ωB97X-D3(BJ) run on the reactant complex of the gas-phase protolysis Al(CH3)Cl2 + HCl → AlCl3 + CH4, singlet finished: S − ΣS(free reactants) at 298 K, 1 bar = -117.2 J/(mol K), Hirshfeld partial charge summed over the first reactant's atoms = -0.23 e
rev-vdW-DF2//r²SCAN+rVV10 run on Ta(110) bearing 0.8 terrace Cl per nm², etch step *TaCl + *Cl → TaCl2(g) (the Ta is an adatom, and takes Cl from the terrace), 1.23 nm² surface cell (remark: not checked against measurements; the open-shell product is less sure; the product is barely a minimum) finished: product desorption energy = 5.57 eV
HSE06 on r²SCAN geometries run on a-GaZnO (Ga:Zn = 1:1), O atom (bonded to 2 Ga and 1 Zn; 3.18 Å from the defect) at an O vacancy (charge 0; the missing O was bonded to 1 Ga and 3 Zn; nearest metals Zn at 1.5 Å, Zn at 1.6 Å, Zn at 1.9 Å, Ga at 1.9 Å and Zn at 3.7 Å) (remark: such values missed their lab check; a learned potential made the glass) finished: ¹⁷O quadrupolar coupling constant C_Q = 6.32 MHz
PBEsol ΔSCF on r²SCAN geometries run on monoclinic ZrO2, chlorine incorporated on the oxygen sublattice adjacent to carbon incorporated on the oxygen sublattice, charge +3, on the O site with 3 Zr at 2.05 to 2.16 Å, atom: Cl with 6 Zr at 2.45 to 3.30 Å and 8 O at 2.74 to 3.09 Å, part of the defect (remark: such values missed their lab check, which had only other elements) finished: Cl 2p core-level shift with respect to Cl_O in the +1 charge state = 0.38 eV
RPBE on rescaled rev-vdW-DF2 geometries run on inward diffusion of S at the Ti(0001) surface, 1.9 S atoms/nm², from its most stable site on the surface to that up to 2.15 Å deep (remark: not checked against measurements; magnetic, but relaxed without spin; a whole plane shifted sideways, so it may depend on the slab's size) finished: overall energy barrier without zero-point correction = 1.80 eV
DD-r²SCAN run on α-Al2O3, silver incorporated on the aluminum sublattice, total magnetic moment 0 μB for q = +2 and 1 μB for q = +1 finished: (2+/1+) defect level above the top of the valence band = 1.47 eV, (2+/1+) defect level below the bottom of the conduction band = 8.68 eV
DFT-r2SCAN run on wurtzite GaN (space group P63mc), fluorine interstitial adjacent to phosphorus incorporated on the nitrogen sublattice, total magnetic moment 0 μB for q = +1 and 1 μB for q = 0 (remark: one charge is never the lowest (negative U); one vibration describes it poorly; from an extrapolated curve; such values missed their lab check) finished: electron–phonon coupling strength (Huang–Rhys factor) in charge state 0, from the geometry of charge state +1 = 66
r²SCAN+rVV10//rev-vdW-DF2 run on surface reaction (CH3)3CNH2_ads → CH3C(CH2)(CH3)NH2_ads + H_ads on Mo(110) with 10.7 × 10¹⁴ cm⁻² of preadsorbed F, surface cell area 1.12 nm² (remark: the same calculation in rev-vdW-DF2 missed its lab check on clean surfaces' barriers; the layer rearranges into a higher form than its reference, and a lower one may exist; the layer has a lower arrangement that the search missed) finished: reaction barrier measured from the adsorbed reactant = 0.79 eV
RPBE on rescaled r²SCAN geometries run on one bromine atom introduced into the amorphous Ti37Al27C36 structure, in one cell, at the highest saddle of the easiest endless path, with nearby atoms Ti 2.43, Al 2.45, Al 2.52, Ti 2.77 Å away, without zero-point energy (remark: not checked against measurements; the glass itself settled at a site, which makes this unsure; a most stable site has a host atom moved to another place, and a lower one may have been missed; the chain of hops may not join up in DFT; for H in metallic glasses such barriers are mostly above the measured ones; a learned potential made the glass) finished: diffusion activation energy = 3.16 eV
ωB97X-D3(BJ) run on gas-phase abstraction Rh(EtCp)(chd) + OH → Rh(cyclo[CH2CHCHCHCHCH])(EtCp) + H2O, chd: 1,3-cyclohexadiene finished: Hirshfeld charge q(Rh) in the first product = 0.30 e, interatomic distance R(O-H) of the newly created bond in the second product = 0.96 Å, BO_Mayer(O–H) of the new bond in product 2 = 1.00, Hirshfeld (stockholder) charge on the second product's O atom = -0.33 e
r²SCAN+rVV10//rev-vdW-DF2 run on HCN* dissociation to CH* + N* over Si-precovered, Si-terminated tetragonal WSi2(112) (14.5 adatoms/nm²), surface cell area 1.24 nm² (remark: the same calculation in rev-vdW-DF2 missed its lab check on clean surfaces' barriers; an adsorbed state may be short-lived; the surface itself rearranges; the search may have missed a lower arrangement of the layer) finished: reaction barrier measured from the adsorbed reactant = 0.15 eV
r²SCAN with half a core hole run on a-InGaO (In:Ga = 2:1), O atom (neighbours Ga at 1.87 Å (which has 5 O), In at 2.07 Å (6 O), In at 2.07 Å (5 O)), defect-free, melt-quenched sample 8, broadened by 1 eV, energy scale aligned to the experimental peak of ZnO (remark: not checked against measurements; a learned potential made the glass) finished: oxygen K-edge photoabsorption cross section at peak 1 of 3 = 1.07 Mb, oxygen K-edge photoabsorption cross section at peak 2 of 3 = 0.70 Mb, photoabsorption cross-section σ at the 3rd of 3 O K-edge peaks = 0.53 Mb